Simulation summary

formula & system & method & highest occupied level of the slab (before the step, relative to vacuum) [eV] & lowest unoccupied level of the slab (before the step, relative to vacuum) [eV] \\
\hline
α-cristobalite SiO2(101) with a single-silanol surface concentration of 4.9 × 10¹⁴ cm⁻² & reaction O-H* + SiCl4 + NH3 → O-SiCl3* + NH3·HCl (first ligand exchange), 1.63 nm² cell & r2SCAN+rVV10 & -8.31 & -1.59 \\